{"formula": "NH3* on Ru(10-11)", "case": "in-plane cell area 0.93 nm²", "xc": "optB88-vdW//rev-vdW-DF2", "average chemisorption or physisorption energy per adsorbate at 1.1 per nm², negative if bound [eV]": -1.22, "average chemisorption or physisorption energy per adsorbate at 2.2 per nm², negative if bound [eV]": -1.13, "average chemisorption or physisorption energy per adsorbate at 3.2 per nm², negative if bound [eV]": -1.05, "average chemisorption or physisorption energy per adsorbate at 4.3 per nm², negative if bound [eV]": -0.95, "average chemisorption or physisorption energy per adsorbate at 5.4 per nm², negative if bound [eV]": -0.84, "average chemisorption or physisorption energy per adsorbate at 6.5 per nm², negative if bound [eV]": -0.76}